{"formula": "indium gallium oxide (amorphous, 2 In per 1 Ga)", "case": "O atom (neighbours In at 2.11 Å (which has 5 O), In at 2.17 Å (4 O), In at 2.18 Å (6 O), In at 2.29 Å (6 O); 3.33 Å from the defect) at an O vacancy (charge +1; the missing O was bonded to 2 In and 1 Ga; nearest metals In at 1.8 Å, In at 2.1 Å, Ga at 2.6 Å, Ga at 3.2 Å and Ga at 3.4 Å)", "xc": "r2SCAN", "remark": "a learned potential made the glass; this form is never the stable one in HSE06", "spin-up minus spin-down s-electron count in the atomic PAW sphere [electrons]": 0.004, "l = 1 projected spin population in the atom's PAW augmentation sphere [electrons]": 0.040}